DFT results

| crystal | symmetry | system | functional | remark | result |
|---|---|---|---|---|---|
| tetragonal LaLu2Zn | No. 99 | - | PET-OMat-S (machine-learned potential) | without LO-TO splitting | top zone-centre optical mode 129 cm-1 |
| trigonal CsNaZn2Sb2 | No. 164 | - | HSE06 | - | wavenumber of the lowest-lying optical phonon at the Brillouin zone centre (negative if imaginary) 39.58 cm-1 |
| orthorhombic CaAuAg | No. 74 | - | PBEsol | - | volume per atom 20.8 Å³ per atom |
| Ge5C | I-4m2 | - | OFR2 | - | DOS within ~0.2 eV of EF 0.083 states/eV per atom |
| orthorhombic Ba2CdF6 | No. 71 | - | r2SCAN+rVV10 | - | formation energy from the elements -3.60 eV per atom |
| tetragonal IrCuPt4 | No. 97 | - | MS-PBEl | - | DOS within ~0.2 eV of EF 1.127 states/eV per atom |
| cubic ZrIrLiAl | No. 216 | - | RPA@r2SCAN | doubtful: it includes the strain energy of another functional's geometry | formation energy from the elements -0.73 eV per atom |
| tetragonal Hf3C2N | No. 139 | - | HSE06 | - | volume per atom 12.2 Å³ per atom |
| orthorhombic Ba2SrZn | No. 35 | - | PBEsol | doubtful: it relaxed to a cell whose proportions differ from the given one's by over 8% | DOS within ~0.4 eV of EF 1.177 states/eV per atom |
| rhombohedral Cd2Hg3S2Te3 | No. 160 | - | r2SCAN | - | calculated band gap 0.00 eV |
| rhombohedral In4AlPSb4 | No. 160 | - | PET-OMat-S (machine-learned potential) | - | formation energy from the elements -0.11 eV per atom |
| MgCd2Zn3O6 | R3 | - | PBEsol | - | volume per atom 13.1 Å³ per atom |
| orthorhombic Cs2RbKI4 | No. 65 | - | HSE06 | - | electron effective mass 0.36 m0 |
| La3Tl2 | Immm | - | PBEsol | - | DOS within ~0.4 eV of EF 1.046 states/eV per atom; largest normal-mode wavenumber at the simulation cell's Brillouin-zone center 117.4 cm-1 |
| monoclinic AlGaS3 | No. 9 | - | BEEF-vdW | - | electron effective mass 0.34 m0 |
| orthorhombic NbHfTaC3 | No. 44 | lattice parameters set to VHfTaC3 values | PBEsol | - | electron-phonon coupling strength λ 0.511; electron mean free path (EMFP) at 300 K 7.433 nm |
| cubic SrMg | No. 221 | - | TM | - | calculated band gap 0.00 eV |
| cubic Ti6PdPt | No. 200 | +2.25% (110) biaxial strain | PET-OMat-S (machine-learned potential) | - | volume per atom 16.4 Å³ per atom |
| Hf2Pt2ZnHg | C2/m | +0.8% biaxial strain in the (001) plane | r2SCAN | without LO-TO splitting | top zone-centre optical mode 202 cm-1 |
| rhombohedral YPdAg4 | No. 160 | - | RPA@r2SCAN | - | formation energy from the elements -0.28 eV per atom |
| trigonal InGa3PSb3 | No. 156 | +2% [0001] uniaxial strain, lateral dimensions fixed | r2SCAN | - | avg. NN distance rNN 2.595 Å; shortest bond length from Ga to its first coordination sphere 2.408 Å; distance from Ga to its farthest first-shell neighbor 2.713 Å |
| tetragonal CsMg4SbBi2 | No. 123 | - | PBEsol | without LO-TO splitting | top zone-centre optical mode 262 cm-1 |
| cubic Pd2In | No. 227 | - | MACE-MPA-0 (machine-learned potential) | - | incompressibility 104 GPa |
| SnTiF6 | Fm-3m | - | PBEsol | - | elastic tensor component C44 4.88 GPa; isotropic Poisson ratio (VRH) 0.367 |